Simulation summary

When Cu2 Se4 Sn1 Zn1 (I-42m) (+6.75% shear, axes [110] and [001]) is calculated with SG4, the energy relative to the unstrained cell is 10.73 meV/atom and the shear stress is 2.253 GPa.
When Ni7AuAl4 (Pm) is calculated with MACE-MPA-0 (machine-learned potential), the shear modulus (Hill average) is 59.37 GPa, the Young's modulus (Hill average) is 159.2 GPa, the Poisson's ratio (Hill average) is 0.340, the longitudinal speed of sound in a polycrystal is 5.493 km/s, the transverse speed of sound in a polycrystal is 2.703 km/s and the elastic Debye temperature is 392.6 K.
When Ba1 Ir1 O6 Pb1 (P312) is calculated with HSE06 (remark: doubtful), the theoretical band gap is 1.00 eV.
We ran r²SCAN+D3(BJ)-ATM on In3 O2 Y6 (I4/mmm) ((001) in-plane biaxial strain of +1.6%) and found that its volume is 24.8 Å³/atom.
When Au1 Hf1 Pd1 (I4mm) (in the unit cell of HfPdCu) is calculated with PBEsol+SOC, the density of states within about 0.2 eV of the Fermi level is 0.346 states/eV per atom.
When Re2Se3Te (P3m1) is calculated with r²SCAN+rVV10, the volume is 22.0 Å³/atom.
We ran r2SCAN on Al1 Cu2 Ga1 Se4 (Aem2) ((001) in-plane biaxial strain of +1.2%) and found that its volume is 22.0 Å³/atom.
We ran HSE06 on Al3 Ni2 Pt1 (Cmmm) (in the unit cell of Ru2PtAl3) and found that its theoretical band gap is 0.00 eV.
We ran optB88-vdW on C1 Ge1 (P-6m2) (remark: doubtful: it includes the strain energy of another functional's geometry) and found that its energy relative to the R3m structure is 1204 meV/atom.
We ran optB88-vdW on Mg1 Pt4 Ta2 Zn1 (R-3m) and found that its formation energy is -0.58 eV/atom.
When AgSbTe2 (Cmmm) is calculated with AM05, the density of states within about 0.2 eV of the Fermi level is 0.402 states/eV per atom and the mean Fermi velocity is 7.861 10⁵ m/s.
When Pd5 Ti3 (P4/mmm) (pressure: 10 GPa) is calculated with r2SCAN, the density of states within about 0.2 eV of the Fermi level is 0.600 states/eV per atom.
When Hf1 O16 Ti7 (P1) (+1% strain applied along the [001] axis) is calculated with GFN1-xTB (tight binding), the hole mass (harmonic mean over directions) is 2.687 m_e, the energy relative to the unstrained cell is 0.494 meV/atom and the uniaxial stress, positive in tension is 1.651 GPa.
We ran HSE06 on Mo1 O6 Sr1 Te1 (P312) and found that its electron effective mass is 1.91 m_e.
When O1 P2 S2 (C2/m) is calculated with DD-PBE0, the theoretical smallest direct gap is 1.895 eV.
When Ba1 O7 Si2 Zn2 (Cmcm) (+4.5% shear, axes [100] and [001]) is calculated with SCAN0, the onset of strong absorption (10 per μm) is 7.689 eV, the reflectance at 589 nm is 5.473 %, the refractive index at 589 nm is 1.611, the extinction coefficient at 589 nm is 0.000, the refractive index at 193 nm is 1.784 and the extinction coefficient at 193 nm is 0.001.